DFT results

When Br<sub>2</sub>ClCrCs [C222<sub>1</sub>, no. 20] is calculated with a study of an altermagnet's splitting in HSE06 (with r²SCAN+rVV10's k-mesh correction) (remark: from a coarse k-mesh), the HSE06 mean altermagnetic band splitting is 0.005 eV.
We ran a test of r²SCAN+rVV10's magnetic order (no splitting calculated) on Cs2Mn4Sb3H [Amm2] and found that its HSE06 mean altermagnetic band splitting is 0.000 eV.
When Mn3SeS2 [P-62m] is calculated with a study of an altermagnet's splitting in HSE06 (with r²SCAN's k-mesh correction) (remark: from a coarse k-mesh), the HSE06 mean altermagnetic band splitting is 0.256 eV.
We ran a study of an altermagnet's splitting in HSE06 (with r²SCAN+U's k-mesh correction) on rutile FeF2 [P42/mnm] and found that its HSE06 mean altermagnetic band splitting is 0.011 eV.
We ran a test of r²SCAN+rVV10's magnetic order (no splitting calculated) on Cs2BeMn2Te4 [P42/mcm] and found that its HSE06 mean altermagnetic band splitting is 0.000 eV.
We ran a test of r²SCAN+U+rVV10's magnetic order (no splitting calculated) on Cs4MnSb2Cl12 [R-3m] and found that its HSE06 mean altermagnetic band splitting is 0.000 eV.
When LTO La<sub>2</sub>NiO<sub>4</sub> is calculated with a study of an altermagnet's splitting in HSE06 (with r²SCAN+U's k-mesh correction), the HSE06 mean altermagnetic band splitting is 0.013 eV.
When F<sub>5</sub>Mn<sub>2</sub>OV [Pmn2<sub>1</sub>, no. 31] is calculated with a test of r²SCAN+U's magnetic order (no splitting calculated), the HSE06 mean altermagnetic band splitting is 0.000 eV.
When Co<sub>2</sub>CsF<sub>6</sub> [Fd-3m, no. 227] is calculated with a test of r²SCAN's magnetic order (no splitting calculated), the HSE06 mean altermagnetic band splitting is 0.000 eV.
We ran a study of an altermagnet's splitting in HSE06 (with r²SCAN's k-mesh correction) on CrF<sub>2</sub>O<sub>2</sub>Sc [I4<sub>1</sub>md, no. 109] (remark: from a coarse k-mesh) and found that its HSE06 mean altermagnetic band splitting is 0.080 eV.
When CoF<sub>5</sub>Ni [C2, no. 5] is calculated with a study of an altermagnet's splitting in HSE06 (with r²SCAN+U's k-mesh correction), the HSE06 mean altermagnetic band splitting is 0.027 eV.
We ran a test of r²SCAN+rVV10's magnetic order (no splitting calculated) on FeO<sub>4</sub>Ta [P-42<sub>1</sub>m, no. 113] and found that its HSE06 mean altermagnetic band splitting is 0.000 eV.
When tetragonal spinel Mn<sub>2</sub>O<sub>4</sub>Zn is calculated with a study of an altermagnet's splitting in HSE06 (with r²SCAN's k-mesh correction) (remark: from a coarse k-mesh), the HSE06 mean altermagnetic band splitting is 0.073 eV.
When CsAgFeF6 [C2/c] is calculated with a study of an altermagnet's splitting in HSE06 (with r²SCAN's k-mesh correction) (remark: from a coarse k-mesh), the HSE06 mean altermagnetic band splitting is 0.049 eV.
When F<sub>6</sub>FePd [C2/c, no. 15] is calculated with a study of an altermagnet's splitting in HSE06 (with r²SCAN+U's k-mesh correction), the HSE06 mean altermagnetic band splitting is 0.115 eV.
We ran a test of r²SCAN's magnetic order (no splitting calculated) on Cu<sub>2</sub>F<sub>2</sub>O [Fddd, no. 70] and found that its HSE06 mean altermagnetic band splitting is 0.000 eV.